{"compound": "O vacancy with 2 N in place of 2 O beside it near the interface of orthorhombic HfO2(100) on amorphous SiO2", "system": "orthorhombic HfO2 side, distance to interface 1 = 0.7 Å", "method": "TASK", "remark": "one site in one model; a metastable level in HSE06; the defect moves or rebonds away from this site; includes a wider rearrangement of the stack; the same calculation in HSE06 missed its lab check", "trap level E_t(0/-1) referenced to E_V of orthorhombic HfO2 [eV]": 5.09, "trap level E_t(-1/-2) referenced to E_V of orthorhombic HfO2 [eV]": 4.67}
{"compound": "V_O near the orthorhombic HfO2(100)/amorphous Al2O3 interface", "system": "d = 3.9 Å from interface 2 into a-Al2O3, local coordination 3 × Al", "method": "HSE06", "remark": "one site in one model; a nearby site is lower; a lower state of another sort isn't counted; includes a wider rearrangement of the stack; not converged with the cell's size; a lower structure may be missing; this method missed its lab check", "trap level E_t(+2/0) referenced to E_V of orthorhombic HfO2 [eV]": 4.10, "adiabatic (+2/0) trap level below the orthorhombic HfO2 conduction band [eV]": 1.93, "(+2/0) charge transition level above the a-Al2O3 VBM [eV]": 3.71, "CTL (+2/0) depth below the a-Al2O3 CBM [eV]": 1.73}